Crystal & Symmetry & System & Method & Remark & Result \\
\hline
AuIn5S8 & F-43m & hole-type charge carriers & r²SCAN + SOC & The undoped crystal's own electrons and holes change the coefficient by 10 μV/K or more up to 10²⁰ per cm³ at 300 K, up to 10²⁰ at 600 K and up to 10²¹ at 900 K, and the second set's often at heavier doping and lower temperature too. Those values, of which some even have their sign reversed, hang on the gap, and on giving electrons and holes the same relaxation time. r2SCAN usually makes a gap too narrow. HSE06 gives these bands a gap of 0.56 eV & highest power factor over relaxation time (300 K) 24 ×10¹⁰ W/(m K² s); highest power factor over relaxation time (600 K) 33 ×10¹⁰ W/(m K² s); highest power factor over relaxation time (900 K) 33 ×10¹⁰ W/(m K² s) \\
MgB9N & R-3m & - & r2SCAN meta-GGA & - & mean static permittivity 14.7; mean polar phonon 33 meV; mean phonon 86 meV \\